First-principles data

At the LAK on r²SCAN geometries level, an O atom (bonded to 1 In and 3 Zn at 1.95 to 2.18 Å) in amorphous InGaZnO4 of low density (5.53 g/cm³) (defect-free, quenched sample 1) (remark: such values missed their lab check; a learned potential made the glass) shows a ¹⁷O C_Q of 2.27 MHz.